The reaction H2S(g) → SH* + H* (dissociative adsorption) at the two atoms of one dimer (bare Si and bare Si) on otherwise hydrogen-covered silicon (001)-(2×1) surface (2.36 nm² cell) was studied in HSE06-D3(BJ)//r2SCAN+rVV10 with a CCSD(T) cluster correction (remark: not checked against measurements), where its precursor-state adsorption energy before reaction (negative = bound) equals -0.65 eV and its reaction energy ΔE, separated reactants → product equals -2.71 eV.
Within RPBE//r2SCAN+rVV10, the etch step (*O)3Si(OH) + HF(g) → (*O)2SiF(OH) + *OH (HF breaking the Si-O back bond, with a neighbouring group of the surface as the proton's relay) on α-cristobalite SiO2(101) with 4.9 single silanols per nm² (1.63 nm² cell) (remark: not checked against measurements) is found to have an adsorption energy of the unreacted molecule (negative = exothermic) of -0.40 eV, a ΔE_rxn (separated reactants → product) of 0.56 eV and a ΔE (separated reactants → product, best site) of -0.09 eV.